1. cubic Y2O3, H interstitial (H(i)), charge -1: r²SCAN 4-atom average of the Y net atomic charge (Bader) at 2.3 Å from the defect center 2.19 e, 3-atom average of the O net atomic charge (Bader) at 2.5 Å from the defect center -1.45 e, 3-atom average of the O net atomic charge (Bader) at 2.6 Å from the defect center -1.45 e, 3-atom average of the O net atomic charge (Bader) at 3.7 Å from the defect center -1.47 e, 2-atom average of the O net atomic charge (Bader) at 4.1 Å from the defect center -1.47 e, 3-atom average of the Y net atomic charge (Bader) at 4.4 Å from the defect center 2.20 e